Calculations on ScMoGa2 (space group Pmm2) with PET-OMAD-S (machine-learned potential) yield a lowest optical phonon at the zone centre (negative if imaginary) of 29.70 cm⁻¹.

Calculations on the lead zirconium oxide PbZrO3 (space group Pm-3m, #221) (fixed PbTiO3 cell) with DFT-PBE yield a lowest optical phonon at the zone centre (negative if imaginary) of -181.4 cm⁻¹ and a mean electronic relative permittivity of 6.769. In experiments on unstrained PbZrO3 (Pbam), the electronic permittivity is 4.8.

With Tersoff (force field), we obtain for ZnO (space group F-43m) (-3% uniaxial strain along [111]) a lowest optical phonon at the zone centre (negative if imaginary) of 659.2 cm⁻¹.

With PET-OMat-S (machine-learned potential), we obtain for CoCu2 intermetallic (space group Fm-3m, #225) a lowest optical phonon at the zone centre (negative if imaginary) of 169.2 cm⁻¹.

Calculations on rock-salt ZrN ((110) plane strained biaxially by +4.5%) with SevenNet-l3i5 (machine-learned potential) yield a lowest optical phonon at the zone centre (negative if imaginary) of 326.1 cm⁻¹.

Calculations on the titanium sulfide TiS2 (space group P-3m1, #164) ((0001) plane strained biaxially by -1.5%) with GFN1-xTB (tight binding) (remark: doubtful: it relaxed to a cell whose proportions differ from the given one's by over 8%) yield a lowest optical phonon at the zone centre (negative if imaginary) of 233.9 cm⁻¹.

Calculations on ZnSnO3 (space group R3m) (+2.4% biaxial strain in the (0001) plane, other dimensions held) with rev-vdW-DF2 yield a lowest optical phonon at the zone centre (negative if imaginary) of 114.1 cm⁻¹.

Calculations on the rhenium silver chloride ReAg2Cl6 (space group R-3, #148) with rVV10 (remark: not the ground state) yield a lowest optical phonon at the zone centre (negative if imaginary) of 17.20 cm⁻¹.

With WC, we obtain for Ni2PCl (space group P-4m2) a lowest optical phonon at the zone centre (negative if imaginary) of 102.4 cm⁻¹.

Calculations on B2NAs (space group P3m1) with PET-OMat-S (machine-learned potential) yield a lowest optical phonon at the zone centre (negative if imaginary) of 179.9 cm⁻¹.

With DFT-PBEsol, we obtain for the zirconium tungsten telluride ZrWTe8 (space group P422, #89) a lowest optical phonon at the zone centre (negative if imaginary) of 57.12 cm⁻¹.

With PET-OMat-S (machine-learned potential), we obtain for MoAl2 intermetallic (space group P4/mmm, #123) ((001) plane strained biaxially by -0.75%) a lowest optical phonon at the zone centre (negative if imaginary) of 155.7 cm⁻¹.

With PBE+D3(BJ), we obtain for Bi2Te2S (space group R-3m, #166) ((0001) plane strained biaxially by +1.2%) a lowest optical phonon at the zone centre (negative if imaginary) of 40.62 cm⁻¹.

Calculations on dolomite-type MgCdC2O6 (space group R-3, #148) ([1-100], [0001] shear strain component = +1.8%) with DFT-PBE yield a lowest optical phonon at the zone centre (negative if imaginary) of 129.7 cm⁻¹, a mean electronic relative permittivity of 3.066 and a long-wavelength refractive index (mean over directions) of 1.751.

With PET-MAD-S 1.6 (machine-learned potential), we obtain for RhPtAl2 (space group P4/mmm) (-1.5% biaxial strain in the (001) plane) a lowest optical phonon at the zone centre (negative if imaginary) of 96.61 cm⁻¹.

Calculations on the barium lead tungsten oxide Ba2PbWO6 (space group I4/m, #87) with SevenNet-0 (machine-learned potential) yield a lowest optical phonon at the zone centre (negative if imaginary) of -66.01 cm⁻¹.

Calculations on alpha-PbF2 ((010) plane strained biaxially by +1%) with DFT-PBEsol yield a lowest optical phonon at the zone centre (negative if imaginary) of 23.60 cm⁻¹, a mean electronic relative permittivity of 3.670 and a long-wavelength refractive index (mean over directions) of 1.916. Experimentally, unstrained PbF2 (9-coordinated Pb, Pnma) has a refractive index of 1.847 (at 589 nm, mean over crystal directions if anisotropic). Experimentally, unstrained PbF2 (phase not stated) has an electronic permittivity of 3.08.

Calculations on ZrCd2 intermetallic (space group I4/mmm, #139) ((001) plane strained biaxially by +3%) with DFT-PBE yield a lowest optical phonon at the zone centre (negative if imaginary) of 88.68 cm⁻¹.

With MACE-MPA-0 (machine-learned potential), we obtain for MgCd2Zn3O6 (space group P3m1) a lowest optical phonon at the zone centre (negative if imaginary) of 32.81 cm⁻¹.

With DFT (r2SCAN), we obtain for YNiBi (space group F-43m) (on the lattice of YPtBi) (remark: doubtful: the smearing may have much effect on the result) a lowest optical phonon at the zone centre (negative if imaginary) of 108.8 cm⁻¹.

With DFT-PBE, we obtain for cryolite-type Na3ScCl6 ((001) plane strained biaxially by -2.4%) a lowest optical phonon at the zone centre (negative if imaginary) of 37.23 cm⁻¹ and a mean electronic relative permittivity of 2.897.

Calculations on the barium lead tin oxide BaPbSn2O6 (space group P4/mmm, #123) with DFT-PBEsol yield a lowest optical phonon at the zone centre (negative if imaginary) of -82.88 cm⁻¹ and a mean electronic relative permittivity of 5.429.

With DFT-PBEsol, we obtain for Mg2AsI (space group R3m, #160) (+3% strain applied along the [11-20] axis) a lowest optical phonon at the zone centre (negative if imaginary) of 36.56 cm⁻¹.

Calculations on the lutetium aluminum phosphide LuAlP2 (space group P3m1, #156) (fixed ScAlP2 cell) with DFT-PBEsol yield a lowest optical phonon at the zone centre (negative if imaginary) of 34.71 cm⁻¹.

With PET-OMat-S (machine-learned potential), we obtain for Fe2CoPd intermetallic (space group P4/mmm, #123) ((001) plane strained biaxially by -1.5%) a lowest optical phonon at the zone centre (negative if imaginary) of 110.2 cm⁻¹.

Calculations on the cobalt nickel silicide Co2NiSi6 (space group I4/mmm, #139) (-1% strain applied along the [100] axis) with MACE-MPA-0 (machine-learned potential) yield a lowest optical phonon at the zone centre (negative if imaginary) of 138.0 cm⁻¹.

Calculations on AuCuO (space group Cmme) with DFT-PBEsol yield a lowest optical phonon at the zone centre (negative if imaginary) of 48.24 cm⁻¹.

Calculations on MnFePdNi intermetallic (space group P4mm, #99) with SevenNet-0 (machine-learned potential) yield a lowest optical phonon at the zone centre (negative if imaginary) of 89.00 cm⁻¹.

Calculations on trigonal Se with PBE+D3(BJ) yield a lowest optical phonon at the zone centre (negative if imaginary) of 125.8 cm⁻¹.

With DFT-PBE, we obtain for the calcium scandium oxide Ca2Sc2O5 (space group Ima2, #46) a lowest optical phonon at the zone centre (negative if imaginary) of -102.3 cm⁻¹.

Calculations on Zn2SeTe (space group P-4m2, #115) with DFT-PBE yield a lowest optical phonon at the zone centre (negative if imaginary) of 59.40 cm⁻¹.

Calculations on the tantalum niobium carbide TaNbC2 (space group R-3m, #166) ((0001) plane strained biaxially by +1.5%) with PET-MAD-S 1.6 (machine-learned potential) yield a lowest optical phonon at the zone centre (negative if imaginary) of 80.38 cm⁻¹.